Simulation summary

- Y4InSe3 [I4/mmm], (100) surface, 5.8 Å film: DFT (PBEsol) (remark: doubtful) density of states within about 0.2 eV of the Fermi level 0.434 states/eV per atom
- Y3Ni2CuAl3 [P-62m], (10-10) surface, 6.0 Å film: r2SCAN meta-GGA density of states within about 0.2 eV of the Fermi level 0.641 states/eV per atom
- AuCa2Pt (010) surface [P2_1/m, monoclinic], t_film = 6.6 Å: DFT (PBEsol) density of states within about 0.2 eV of the Fermi level 0.480 states/eV per atom
- AlGa4La (110) surface [Cmcm, orthorhombic], t_film = 12.9 Å: r2SCAN meta-GGA (remark: doubtful) density of states within about 0.2 eV of the Fermi level 0.338 states/eV per atom
- Sc2RuSn [P4/mmm], (110) surface, 6.8 Å film: r²SCAN+SOC (remark: doubtful) density of states within about 0.2 eV of the Fermi level 0.689 states/eV per atom
- AgPdSr2 [Fm-3m, cubic]: HSE06 hybrid DFT density of states within about 0.2 eV of the Fermi level 0.441 states/eV per atom, mean Fermi velocity 7.187 10⁵ m/s
- CuGaHf4 (101) surface [P4/mcc, tetragonal], t_film = 6.1 Å: r2SCAN meta-GGA density of states within about 0.2 eV of the Fermi level 1.020 states/eV per atom
- Al5MnRh6 (010) surface [Cmmm, orthorhombic], t_film = 18.9 Å: DFT (PBEsol) density of states within about 0.2 eV of the Fermi level 0.350 states/eV per atom, spin polarisation near the Fermi level 18.61 %, largest spin moment on one atom 3.658 μB